Simulation summary

RPBE gives Sb solute atom at the [001] symmetric tilt Σ5 (310) grain boundary in face-centred cubic Cu (one segregated atom for every 0.81 nm² of boundary) (remark: only its sign in r2SCAN was checked against measurements) a change in ideal work of separation per segregant atom, Rice-Wang thermodynamic model, segregant at its most favourable site on either fracture surface (negative if embrittling) of -1.03 eV.

r2SCAN meta-GGA predicts that S at the Σ5 (210)/[001] symmetric tilt GB in body-centred cubic Mo (one segregated atom for every 0.89 nm² of boundary) (remark: only its sign was checked against measurements) has a free-surface minus interface segregation energy per solute atom (Rice-Wang, negative = embrittling), with the solute at its as-cleaved surface site of -1.77 eV and a change in the Griffith work of interfacial separation due to the solute (solute left at the site where cleavage finds it) of -0.32 J m⁻².

DFT (PBEsol) predicts that N at the (20-21)[1-210] symmetric tilt grain boundary in hcp Ru (one solute atom per 0.72 nm²) (remark: only its sign in r2SCAN was checked against measurements) has a free-surface minus interface segregation energy per solute atom (Rice-Wang, negative = embrittling), with the solute at its as-cleaved surface site of -1.45 eV.

RPBE predicts that phosphorus substituted for nickel at the (101) twin boundary in MnP-structured NiSi (one segregated atom for every 1.01 nm² of boundary) (remark: not checked against measurements; the fracture surfaces are metastable) has a change in ideal work of separation per segregant atom, Rice-Wang thermodynamic model, segregant at its most favourable site on either fracture surface (negative if embrittling) of -1.49 eV.

DFT (PBEsol) gives Cu solute at the fcc Rh Σ5 (001) twist grain boundary (one segregated atom for every 0.72 nm² of boundary) (remark: only its sign in r2SCAN was checked against measurements) a change in ideal work of separation per segregant atom, Rice-Wang thermodynamic model, segregant at its most favourable site on either fracture surface (negative if embrittling) of -0.32 eV.

RPBE predicts that P substituting for Si at the coincidence interface of tetragonal MoSi2(110) with Ti-terminated TiN(111) (one solute per 0.71 nm² of interface, lattice-matched at 4:9 surface cells with a 0.1° twist, mismatch strain of 0.9% and 0.6% taken up by TiN) (remark: the same calculation in r2SCAN missed its lab check; an idealized interface, with no sites tried inside the TiN; the conductor would break within itself first) has a Rice-Wang change in cleavage work per impurity atom (negative when embrittling), impurity left on the MoSi2 side of the cleaved interface of 0.14 eV.

DFT (PBEsol) predicts that Al at the Σ3 (111)[1-10] symmetric tilt grain boundary in fcc Ir (one solute atom per 0.77 nm²) (remark: only its sign in r2SCAN was checked against measurements) has a free-surface minus interface segregation energy per solute atom (Rice-Wang, negative = embrittling), with the solute at its as-cleaved surface site of -0.26 eV.